Simulation summary

palladium nickel oxide (PdNiO2) in R-3m, #166 by DFT (PBEsol) -> lowest optical phonon at the zone centre (negative if imaginary) 148.6 cm⁻¹
barium technetium hydride (Ba2TcH7) in Cm, #8 by HSE06 hybrid DFT -> lowest optical phonon at the zone centre (negative if imaginary) 45.99 cm⁻¹
mercury cadmium tin telluride (HgCd2Sn2Te5) in Imm2, #44 by r2SCAN meta-GGA -> lowest optical phonon at the zone centre (negative if imaginary) 27.59 cm⁻¹
ZrSn2S5Se in P3m1, #156, (0001) plane strained biaxially by +1.6% by HSE06+D3(BJ) -> lowest optical phonon at the zone centre (negative if imaginary) 27.09 cm⁻¹